Computed values

Q: What does RPBE//rev-vdW-DF2 give for CH3C(CH)OH adsorbed on Ru(0001) (remark: the same calculation in rev-vdW-DF2 missed its lab check)?
A: The formation energy referenced to gas-phase CH4, H2O and H2 is 3.57 eV.

Task: estimate the r2SCAN+rVV10//rev-vdW-DF2 result for SiCl3 adsorbed on Si-terminated hexagonal MoSi2(10-11) (remark: the same calculation in rev-vdW-DF2 missed its lab check).
Answer: formation energy referenced to gas-phase HCl, SiH4 and H2 -3.15 eV

Q: What does HISS give for O_i in low-density a-InGaZnO4 (ρ = 5.24 g/cm³) (at a site where it rests at charge 0 as a peroxide ion, with O bonded to In at 2.18 Å, In at 2.21 Å, and O bonded to Ga at 1.96 Å, In at 2.22 Å, Fermi level at the conduction band minimum, against ½O2) (remark: a learned potential made the glass; not checked against measurements, and a related check on crystals missed; a single hole may be bound too weakly; one site in one model; a lower form of another sort isn't counted)?
A: The formation energy of the defect in the -1 charge state is -0.44 eV.

Q: What does r2SCAN+rVV10//rev-vdW-DF2 give for CH3CC adsorbed on Si-terminated PtSi(011) (axes b < a < c) (remark: the same calculation in rev-vdW-DF2 missed its lab check)?
A: The formation energy (reference species: CH4(g), H2(g)) is 4.02 eV.

Task: estimate the optB88-vdW//rev-vdW-DF2 result for CH2NCH adsorbed on Ir(111) (remark: the same calculation in rev-vdW-DF2 missed its lab check).
Answer: formation energy referenced to gas-phase CH4, NH3 and H2 2.08 eV

Task: estimate the r2SCAN+rVV10//rev-vdW-DF2 result for Mo(110) with adsorbed AlH3Br (remark: the same calculation in rev-vdW-DF2 missed its lab check; a bond is so stretched that an adsorbate may be little more than its pieces; some starts fell apart, so it may be short-lived).
Answer: formation energy with Al(s), HBr(g) and H2(g) as reference states -4.26 eV

Q: What does r2SCAN+rVV10//rev-vdW-DF2 give for adsorbed SiCl2I on the Si-terminated (011) surface of MnP-type RhSi (axis convention b < a < c) (remark: the same calculation in rev-vdW-DF2 missed its lab check)?
A: The formation energy ΔEf with respect to gaseous HCl, SiH4, HI and H2 is -3.95 eV.

Q: What does r²SCAN give for F_i defect in amorphous In-Ga-Zn oxide, cation ratio In:Ga:Zn = 4:1:1 (at a site where it rests at charge -1 as a fluoride ion, with F bonded to In at 2.11 Å, In at 2.15 Å, In at 2.64 Å, Fermi level at the conduction band minimum, against ½F2) (remark: a learned potential made the glass; not checked against measurements; one site in one model)?
A: The formation energy of the defect in the -1 charge state is -3.14 eV.

Task: estimate the HISS result for an O vacancy near the interface of HfO2/SiO2 on Si(110) (1.5 Å into the amorphous HfO2 from interface 2, the first interface of SiO2 with HfO2, at a site bonded to 3 Hf, Fermi level at the VBM of Si, against O2 molecules) (remark: one site in one model; a lower structure may be missing; not checked against measurements).
Answer: formation energy, charge state +2 4.99 eV

Task: estimate the HISS result for a-In-Ga-O (In:Ga = 1:5) containing an O_i defect (at a site where it rests at charge 0 as a peroxide ion, with O bonded to Ga at 1.97 Å, Ga at 2.01 Å, and O bonded to Ga at 1.95 Å, In at 2.23 Å, Fermi level at the conduction band minimum, against ½O2) (remark: a learned potential made the glass; not checked against measurements, and a related check on crystals missed; a single hole may be bound too weakly; one site in one model).
Answer: formation energy of the defect in the -1 charge state -0.14 eV

Q: What does RPBE//rev-vdW-DF2 give for Ir(acac)2 adsorbed on Si-terminated IrSi(011) (axes b < a < c) (acac: acetylacetonate) (remark: the same calculation in rev-vdW-DF2 missed its lab check)?
A: The formation energy w.r.t. Ir(s) + CH4(g) + H2O(g) + H2(g) is 12.45 eV.

Task: estimate the r2SCAN+rVV10//rev-vdW-DF2 result for W(110) with adsorbed NHN (remark: the same calculation in rev-vdW-DF2 missed its lab check).
Answer: formation energy (reference species: NH3(g), H2(g)) -0.39 eV

Task: estimate the HSE06 (relaxed in HSE06) result for an interstitial N2 molecule in amorphous In-Ga oxide (In:Ga = 2:1) (at a site beside a void where it rests at charge 0 as an N2 molecule, with N bonded to no metal, and N bonded to no metal, Fermi level at the conduction band minimum, against N2 gas) (remark: a learned potential made the glass; not checked against measurements; without dispersion; one site in one model).
Answer: formation energy of the defect in the 0 charge state 1.96 eV

Q: What does rev-vdW-DF2 give for COH adsorbed on the Co/Si termination of CoSi(100) (remark: this method missed its lab check)?
A: The formation energy referenced to gas-phase CH4, H2O and H2 is 2.15 eV.

Task: estimate the HSE result for an O vacancy with two H inside, in amorphous InGaZnO (cation ratio In:Ga:Zn = 4:2:3) (mean over sites, Fermi level at the conduction band minimum, against ½O2 and ½H2) (remark: a learned potential made the glass; not checked against measurements).
Answer: formation energy of the defect in the +2 charge state 2.21 eV and formation energy of the defect in the 0 charge state 3.82 eV

Q: What does rev-vdW-DF2 give for AlH3F adsorbed on Rh(111) (remark: this method missed its lab check)?
A: The formation energy with Al(s), HF(g) and H2(g) as reference states is -4.46 eV.

Q: What does r2SCAN+rVV10//rev-vdW-DF2 give for Al(N(CH3)2)3F adsorbed on Al/Rh-terminated RhAl(110) (remark: the same calculation in rev-vdW-DF2 missed its lab check)?
A: The formation energy referenced to solid Al and gas-phase CH4, NH3, HF and H2 is 1.35 eV.

Q: What does RPBE//rev-vdW-DF2 give for the SiH2N(C(CH3)(NCH(CH3)2))(CH(CH3)2) adsorbate on the (111) face of copper (remark: the same calculation in rev-vdW-DF2 missed its lab check)?
A: The formation energy ΔEf with respect to gaseous CH4, NH3, SiH4 and H2 is 8.93 eV.

Q: What does r²SCAN give for N on O's site in amorphous In-Zn oxide (In:Zn = 5:1) (at an O site originally bonded to Zn at 2.04 Å, In at 2.27 Å, In at 2.32 Å, In at 2.43 Å, In at 2.53 Å, Fermi level at the conduction band minimum, against ½N2 and ½O2) (remark: a learned potential made the glass; not checked against measurements, and a related check on crystals missed; a single hole may be bound too weakly; one site in one model)?
A: The formation energy of the defect in the 0 charge state is 4.46 eV.

Q: What does rev-vdW-DF2 give for the adsorbed TaNBr2 species on the N-terminated (10-11) facet of ε-phase TaN (remark: this method missed its lab check)?
A: The formation energy w.r.t. Ta(s) + HBr(g) + NH3(g) + H2(g) is -5.53 eV.

Q: What does HISS give for O_i defect in amorphous In-Ga-Zn oxide, cation ratio In:Ga:Zn = 2:1:3 (at a site where it rests at charge 0 as a peroxide ion, with O bonded to Ga at 1.91 Å, In at 2.38 Å, and O bonded to Zn at 2.01 Å, Zn at 2.02 Å, Zn at 2.15 Å, Fermi level at the conduction band minimum, against ½O2) (remark: a learned potential made the glass; not checked against measurements, and a related check on crystals missed; one site in one model; includes a lasting rearrangement of the glass)?
A: The formation energy of the defect in the -2 charge state is -1.64 eV.

Q: What does r2SCAN+rVV10//rev-vdW-DF2 give for Ti(cyclo[CCHCHCHCH]) adsorbed on Si-terminated C54-TiSi2(111) (remark: the same calculation in rev-vdW-DF2 missed its lab check)?
A: The formation energy with Ti(s), CH4(g) and H2(g) as reference states is 4.61 eV.

Task: estimate the r²SCAN result for interstitial O near the a-Al2O3/a-InGaZnO4 interface (3.9 Å into the amorphous InGaZnO4 from interface 1, bonded to 1 Ga + 2 O at charge +2, bonded to 1 Ga + 2 In at charge -2, Fermi level at the VBM of amorphous InGaZnO4, against O2 molecules) (remark: one site in one model; not checked against measurements).
Answer: formation energy, charge state 0 0.78 eV, formation energy, charge state -1 1.50 eV and formation energy, charge state -2 2.35 eV

Q: What does DD-PBE0 give for F_i defect in amorphous In-Ga-Zn oxide, cation ratio In:Ga:Zn = 3:2:1 (at a site where it rests at charge -1 as a fluoride ion, with F bonded to In at 2.05 Å, Zn at 2.12 Å, Fermi level at the conduction band minimum, against ½F2) (remark: a learned potential made the glass; not checked against measurements; one site in one model)?
A: The formation energy of the defect in the -1 charge state is -3.03 eV.

Q: What does HSE give for near-interfacial oxygen vacancy in the HfO2/Si(001) system (0.3 Å into the amorphous HfO2 from interface 1, the upper (001) face of Si against HfO2, at a site bonded to 1 Hf + 2 Si, Fermi level at the VBM of Si, against O2 molecules) (remark: one site in one model; the defect moves or rebonds away from this site; a nearby site is lower; not checked against measurements)?
A: The formation energy, charge state 0 is 4.76 eV.

Q: What does HISS give for As on Ga's site near the interface of Al2O3 on As-terminated In0.5Ga0.5As(001) (8.4 Å into the In0.5Ga0.5As from interface 2, the lower As-terminated (001) face of In0.5Ga0.5As against Al2O3, at a site bonded to 4 As, Fermi level at the VBM of In0.5Ga0.5As, against grey As and α-Ga) (remark: one site in one model; a hybrid's energy for a metal is a doubtful reference; not checked against measurements)?
A: The formation energy, charge state +2 is 1.51 eV, the formation energy, charge state +1 is 1.85 eV and the formation energy, charge state 0 is 2.50 eV.

Task: estimate the rev-vdW-DF2 result for OSiO adspecies on the Al termination of RuAl(100) (remark: this method missed its lab check).
Answer: formation energy referenced to gas-phase H2O, SiH4 and H2 -3.22 eV

Q: What does r²SCAN give for interstitial molecular O2 in amorphous gallium zinc oxide (Ga:Zn = 1:5) (at a site beside a void where it rests at charge 0 as a triplet O2 molecule, with O bonded to no metal, and O bonded to Zn at 2.38 Å, Fermi level at the conduction band minimum, against O2 gas) (remark: a learned potential made the glass; not checked against measurements, and a related check on crystals missed; without dispersion; one site in one model)?
A: The formation energy of the defect in the 0 charge state is 0.10 eV and the formation energy of the defect in the -1 charge state is -0.78 eV.

Task: estimate the HSE06 (relaxed in HSE06) result for one F atom replacing one O atom in amorphous In-Ga-Zn oxide (In:Ga:Zn atomic ratio 2:2:1) (at an O site originally bonded to Zn at 1.91 Å, In at 2.14 Å, In at 2.18 Å, In at 2.25 Å, Fermi level at the conduction band minimum, against ½F2 and ½O2) (remark: a learned potential made the glass; not checked against measurements; one site in one model).
Answer: formation energy of the defect in the +1 charge state -1.25 eV

Q: What does HSE06 (relaxed in HSE06) give for interstitial F in amorphous In-Ga-Zn oxide (In:Ga:Zn = 2:3:1) (at a site where it rests at charge -1 as a fluoride ion, with F bonded to In at 2.08 Å, In at 2.14 Å, In at 2.63 Å, Fermi level at the conduction band minimum, against ½F2) (remark: a learned potential made the glass; not checked against measurements; one site in one model)?
A: The formation energy of the defect in the -1 charge state is -3.11 eV.

Task: estimate the RPBE//rev-vdW-DF2 result for CH2CHCH adsorbed on Hf/N-terminated HfN(100) (remark: the same calculation in rev-vdW-DF2 missed its lab check).
Answer: formation energy (reference species: CH4(g), H2(g)) 3.53 eV

Q: What does RPBE//rev-vdW-DF2 give for SiHOC(CH3)(CHC(CH3)(O)) adsorbed on Co/Si-terminated CoSi2(110) (remark: the same calculation in rev-vdW-DF2 missed its lab check)?
A: The formation energy ΔEf with respect to gaseous CH4, H2O, SiH4 and H2 is 5.79 eV.